DFT (PBEsol) run on MnCr2GeS6 (space group R3), R3 order with 100% unlike pairs finished: calculated band gap = 0.0 eV
hybrid DFT (HSE06) run on wurtz-stannite CZSiS, +1.5% [001] uniaxial strain, lateral dimensions fixed finished: mean distance to the nearest neighbour = 2.213 Å, shortest distance from Zn to its first shell of neighbours = 2.342 Å, longest distance from Zn to its first shell of neighbours = 2.393 Å
SevenNet-0 (machine-learned potential) run on Ca2ScTaO6 (space group Fm-3m) (remark: without LO-TO splitting) finished: highest zone-center phonon frequency = 888 cm⁻¹
DFT (PBEsol) run on orthorhombic Al₅Sc₃ (space group Cmmm) finished: density of states within about 0.2 eV of the Fermi level = 0.579 states/eV per atom, shear modulus (Hill average) = 57.23 GPa, Young's modulus (Hill average) = 140.0 GPa, Poisson's ratio (Hill average) = 0.223, longitudinal speed of sound in a polycrystal = 7.208 km/s, transverse speed of sound in a polycrystal = 4.303 km/s
HSE06+D3 run on AsCl5 (space group P21/c), on the lattice of SbCl5 (remark: doubtful) finished: hole mass (harmonic mean over directions) = 6.609 m_e
SCAN run on orthorhombic Ru₃PtNi₂ (space group Cmmm) finished: density of states within about 0.2 eV of the Fermi level = 1.495 states/eV per atom
DFT (PBEsol) run on orthorhombic CoPt₂Cu₃ (space group Pmmm) finished: bulk modulus = 212 GPa
PET-OMat-S (machine-learned potential) run on NaAg2TlSe2 (space group P-3m1) finished: bulk modulus = 31 GPa
MACE-MPA-0+D3(BJ) (machine-learned potential) run on orthorhombic BiSbOSe₂ (space group Cmc2₁) finished: volume = 24 Å³ per atom
MACE-MPA-0 (machine-learned potential) run on SrCa4O5 (space group C2/m) finished: volume = 15 Å³ per atom
SevenNet-l3i5 (machine-learned potential) run on cubic WCo₂Al (space group Fm-3m) finished: elastic constant C11 = 244.5 GPa, elastic constant C12 = 275.5 GPa, elastic constant C44 = 98.67 GPa
DFT (r2SCAN) run on V3MoC4 (space group Imma) finished: calculated band gap = 0.0 eV
DFT (r2SCAN) run on tetragonal cadmium hafnate (space group I4/mcm) finished: formation energy = -2.7 eV per atom
r2SCAN+D3(BJ) run on monoclinic C₁₀H₄Br₂N₄S₄ (space group P2₁/c), P = 2 GPa finished: longest distance from H to its first shell of neighbours = 1.081 Å, change in volume = -10.58 %
HISS run on orthorhombic Zr₂NbRh₂ (space group Immm) finished: lowest optical phonon at the zone centre (negative if imaginary) = 96.86 cm⁻¹
DFT (r2SCAN) run on orthorhombic Ca₃Y (space group Cmmm), P = 2 GPa finished: calculated band gap = 0.0 eV